| compound | space group | case | theory | remark | result |
|---|---|---|---|---|---|
| LaBiFe2O6 | R3 | +1.6% biaxial strain in the (0001) plane | DFT-PBEsol | doubtful | volume 11.5 Å³ per atom |
| Si5C7 | Cm | -1% biaxial strain in the (010) plane | DFT-r2SCAN | - | longest distance from Si to its first shell of neighbours 2.773 Å; strain normal to the (010) plane 0.119 % |
| Mg2Zn2S3Se | P3m1 | - | DFT-r2SCAN | - | lowest optical phonon at the zone centre (negative if imaginary) 46.74 cm⁻¹ |
| rhombohedral Zn2STe | R3m, No. 160 | (0001) plane strained biaxially by -0.8% | DFT-PBEsol | - | energy relative to the unstrained cell 1.262 meV/atom; mean in-plane stress, positive in tension -0.972 GPa |